We ran r²SCAN + T-matrix on a K(Ga) center in beta-gallium sesquioxide in C2/m (octahedral Ga site, -2 charge state) (remark: not checked against measurements; the defect's scattering is probably a little low; a charged defect's resonance can depend on the cell's size) and found that its f_res,min from the phonon scattering phase shifts, sharp or broad resonance is 2.7 THz.

We ran DFT-r2SCAN on an O atom (bonded to 1 In and 2 Ga; 2.49 Å from the defect) at an O vacancy holding two H (charge 0; as two H on metals; the missing O was bonded to 3 Ga; nearest metals Ga at 1.6 Å, Ga at 2.1 Å, Ga at 2.4 Å, In at 3.3 Å and Ga at 3.4 Å) in amorphous In-Ga oxide (In:Ga = 1:1) (remark: such values missed their lab check; a learned potential made the glass; includes a lasting rearrangement of the glass) and found that its ¹⁷O NMR quadrupolar coupling parameter C_Q is 5.87 MHz and its EFG asymmetry parameter η is 0.29.

We ran r²SCAN+rVV10 on a hydrogen adatom on iron (100) (remark: not checked against measurements) and found that its E_ads (vs. isolated atom, negative = bound) is -2.696 eV.

We ran PBEsol ΔSCF on r²SCAN geometries on an Au(Al) center in aluminium nitride (charge -2, atom: Al with 4 N at 1.81 to 1.91 Å, 3.1 Å from the defect) (remark: such values missed their lab check, which had only other elements) and found that its Al 2p binding energy shift with respect to the pristine bulk is -1.15 eV.

We ran r²SCAN+rVV10 on a gain peak (mostly the C-H stretch of CH3 bonded to Mo and Si) in the infrared difference spectrum (after less before, reacting groups only, field normal to the surface, 20 cm-1 line width) of the step SiMe3(NMe2) → SiMe3* + NMe2* on Mo(110) (clean) (in-plane cell area of 1.1 nm²) (remark: not checked against measurements; the product may have lower forms) and found that its IR band strength gained per cell, quoted for a single line with the same peak height is 11 km/mol.

We ran HISS on interstitial In near the interface of amorphous HfO2 on amorphous In3GaZn2O8 (0.7 Å into the amorphous In3GaZn2O8 from interface 1, bonded to 5 O at charge +3, bonded to 1 Hf + 3 O + 1 Zn at charge +1) (remark: one site in one model; the glass itself may hold the carrier; the same calculation in HSE06 missed its lab check) and found that its E(+3/+1) − E_V, with E_V of amorphous In3GaZn2O8 is 2.91 eV.

When an O atom (bonded to 2 Ga and 1 Zn; 1.61 Å from the defect) at an O vacancy (charge +2; the missing O was bonded to 3 Ga; nearest metals Ga at 1.5 Å, Ga at 2.0 Å, Ga at 2.8 Å, Ga at 3.0 Å and Ga at 3.4 Å) in amorphous GaZnO_x (Ga/Zn = 5/1) is calculated with HSE06 on r²SCAN geometries (remark: such values missed their lab check; a learned potential made the glass), the ¹⁷O NMR quadrupolar coupling parameter C_Q is 6.33 MHz.

When the reaction B-N + HBr → B-Br + H-N of one molecule with one B-N bond in amorphous SiBCN with 8 at.% H (Si28B24N54C8H10 model) (at one 1.43 Å bond picked as typical, with the attacked B bonded to 2 N and 1 C, and the leaving N to 2 B and 1 Si at angles of 107° and 120° to the bond, at the transition state) is calculated with r²SCAN+rVV10 (remark: the glass is a bond-switching model; the highest of 2 saddles; the attacked bond doesn't fully break), the Bader atomic charge Q of the attacked boron centre is 2.14 e, the AIM charge on the departing nitrogen atom is -2.19 e, the Bader effective charge of the Br atom originating from the molecule is -0.31 e and the partial charge (Bader) on the transferred H is 0.29 e.